Calculated properties

HSE06 hybrid DFT run on RbPt2S3 [No. 166] finished: computed E_gap = 2.15 eV
r2SCAN meta-GGA run on LiPbAs [P63mc] finished: highest hole effective mass in any crystal direction = 1.70 m₀, DOS effective mass md* for holes = 2.00 m₀, VB1–VB2 splitting at the VBM = 0.70 eV, minimum VB1–VB2 splitting over states near the VBM = 0.37 eV, p-type Fermi surface complexity factor Nv*K* = 9.0
r2SCAN meta-GGA run on PtZnGa [No. 216] finished: solar absorption efficiency of a flat surface = 21 %, LSPR quality factor −ε′/ε″ (λ = 633 nm) = 2.41, reflectivity R(λ = 633 nm) = 86 %, daylight transmittance at a film thickness of 10 nm = 39 %, absolute reflectance anisotropy between polarizations at 633 nm = 0 points, mean imaginary relative permittivity ε″ due to interband transitions in the 800–2500 nm range = 25.6
r2SCAN meta-GGA run on Na2MgSnS4 [No. 121] (remark: without LO-TO splitting) finished: highest Γ-point phonon frequency = 355 cm-1
HSE06 hybrid DFT run on fergusonite LuNbO4 [C2/c] finished: computed E_gap = 5.22 eV
r²SCAN+rVV10 run on InTeCl [No. 58] finished: electron density-of-states effective mass = 0.27 m₀, minimum directional electron effective mass = 0.18 m₀, effective electron mass mn* in the direction of largest mass = 0.39 m₀, splitting between the lowest and next conduction bands at the conduction band minimum = 0.52 eV, DOS effective mass md* for holes = 2.04 m₀, lowest hole effective mass in any crystal direction = 0.70 m₀
r²SCAN, for the best-conducting or the mean polarisation run on Nb5Ga3 [I4/mcm] (remark: above a zero of ε1 at 1.99 eV that is too damped to count) finished: lowest plasmon energy (best-conducting or mean polarization) = 20.15 eV
r2SCAN meta-GGA run on CuZnGa [No. 216] finished: density ρ = 7.10 g cm⁻³, crystal binding energy relative to isolated atoms = 2.77 eV atom⁻¹, electronic density of states at the Fermi level N(EF) = 0.309 per eV per atom